Computed values

Within PBE0-D3(BJ)//ωB97X-D3(BJ), the ligand-exchange pathway from NbF$_5$ + TiCl$_4$ to NbClF$_4$ + TiCl$_3$F in the gas phase (remark: not checked against measurements) is found to have a reaction enthalpy ΔH$_r$ (298 K) of 4.2 kJ/mol.
A Xe atom (bonded to Zr of the surface) of reacted XeF2 (split into Xe (on Zr) and 2 × F (on Zr)) on bare monoclinic ZrO2(-111) (coverage 0.75 per nm²) was studied in r2SCAN on r2SCAN+rVV10 geometries (remark: other products may be lower), where its initial-state Bader charge of Xe (no core hole) equals 0.05 e, its Bader charge of Xe with the core hole (hole charge included) equals 0.95 e and its increase in the adsorbate's Bader electron population with the core hole (an overestimate of the charge transfer) equals 0.12.
Within B2GP-PLYP-D3(BJ)//ωB97X-D3(BJ), gaseous Ti(NH2)⁺ (triplet, cation of: amidotitanium) (remark: the singlet is spin-contaminated, so the true gap is probably about twice this) is found to have an E$_{el}$(S = 0) − E$_{el}$(S = 1) of 0.47 eV.
Within ωB97M(2)//PBE0-D3(BJ), the gas-phase reaction Sn(OiPr)2 → Sn(OH)(OiPr) + propene (remark: not checked against measurements) is found to have an enthalpy of activation at 298 K (one step) of 254.4 kJ/mol.
Within RPBE ΔSCF on r2SCAN+rVV10 geometries, a C atom (in C8H10O2Ru; bonded to O and Ru, and to 3 W of the surface; C-O 1.38 Å, C-Ru 2.10 Å, C-surface W 2.05 to 2.33 Å) of reacted tricarbonyl(2,3-dimethylbutadiene)ruthenium (split into C8H10O2Ru (on W) and CO (on W)) on pristine W(110) (adsorbed at a surface density of 0.88 × 10¹⁴ per cm²) (remark: not checked against measurements; other products may be lower) is found to have a C 1s core-level shift (CLS), vacuum-referenced by adding the adsorbate-free surface's work function, from the C with bonded neighbors O and Ru in gaseous Ru(dmbd)(CO)$_3$ of -3.56 eV.
the dissociative attachment reaction e⁻ + Co(O$_2$CH)$_2$(g) → Co(O$_2$CH)⁻(g, rearranged) + O$_2$CH(g) was studied in PBE0-D3(BJ)//ωB97X-D3(BJ) (remark: not checked against measurements), where its thermochemical threshold at 0 K equals 3.42 eV.
The reaction TiCl4 → TiCl3* + Cl* at a full inhibitor layer of acetic acid (bound by AcOH → C2H3O2* + ½ H2; 7.6 per nm²), less one molecule per cell, on bare Ru(0001) surface (1.57 nm² periodic slab model) was studied in optB88-vdW//r2SCAN+rVV10 (remark: not checked against measurements; from a constrained structure, not a true saddle; includes a rearrangement of the surface; the top may be a constrained point on the way into the layer), where its transition-state energy relative to the separated reactants equals 0.13 eV and its TS energy on the inhibited surface relative to that on the uninhibited surface, each at its best site equals 2.80 eV.
An In atom (bonded to 4 O at 2.02 to 2.13 Å) in a-In-Ga-O (cation ratio In:Ga = 1:2) (pristine, quenched model 1) was studied in HSE06 on r2SCAN geometries (remark: such values missed their lab check, which had only other elements; a learned potential made the glass; the sign means little, as η is near 1), where its nuclear quadrupole interaction constant C_Q(¹¹⁵In) equals 275 MHz.
Within rev-vdW-DF2, BO adsorbed on Si-terminated CoSi2(111) is found to have a smallest bond length between B of the adsorbate and Co of the surface of 1.92 Å and a B–O bond distance in the adsorbate of 1.23 Å.
Within rev-vdW-DF2 on r2SCAN+rVV10 geometries, one CH4 molecule in organosilicate glass (SiCOH) with CH2 as a quarter of its bridges (modelled as Si32C16O48H32) (at one cell's bottleneck, centred 1.63 Å from the nearest atom of the undisturbed glass, closest contact H to H 1.97 Å) (remark: not checked against measurements; the glass is a bond-switching model; one of the path's saddles is unconfirmed, so the barrier may be too low) is found to have an E$_a$ for permeation (highest transition state on the easiest route through the glass vs. the free gas) of 0.42 eV and an energy barrier for diffusion along the easiest path through the glass (highest point minus lowest-energy site) of 0.73 eV.
Within scalar-relativistic r2SCAN, a single gas-phase pair of neutral Cr and Te atoms (lowest-energy state found, with respect to the isolated atoms) (remark: not checked against measurements) is found to have an E$_{int}$ at R = 2.2 Å of -1.860 eV.
Within DD-RSH-CAM, a Mn$_\text{Al}$ center in Al$_7$InN$_8$ (space group Cm) (chemically ordered alloy, 4b site, 4 N neighbors, mean bond length 1.90 Å) (remark: this method missed its lab check on levels) is found to have an emission FWHM at 300 K for electron capture in charge state 0 of 0.66 eV.